DFT results

At the r2SCAN ΔSCF on r2SCAN+rVV10 geometries level, a surface Co atom (bonded to 9 Co, and to Si and Cl of the adsorbate; 0.2 Å above the adsorbate-free surface's top heavy atom) beside reacted Si(nPr)Cl3 (split into C3H7ClSi (on Co) and 2 × Cl (on Co)) on bare Co(0001) (coverage 1.19 per nm²) (remark: its lab check passed, but had no case like this; other products may be lower; about the mean of a spin-split line) shows an E_B(Co 2p3/2) − E_B(substrate Co 2p3/2) of -0.16 eV, an initial-state Co 2p3/2 chemical shift referenced to the substrate signal of -0.28 eV and a final-state term of ΔE_B(Co 2p3/2) relative to the substrate peak of 0.12 eV.

At the RPBE ΔSCF on r2SCAN+rVV10 geometries level, a surface Co atom (bonded to 7 Si, and to Zn of the adsorbate; 0.6 Å below the adsorbate-free surface's top heavy atom; one of 2 alike) beside reacted ZnEt2 (split into C2H5Zn (on Co and Si) and C2H5 (on Si)) on clean Si-Co-Si trilayer-terminated CoSi2(111) (surface coverage 0.91 nm⁻²) (remark: its lab check passed, but had no case like this; other products may be lower) shows an E_B(Co 2p3/2) − E_B(substrate Co 2p3/2) of -0.28 eV.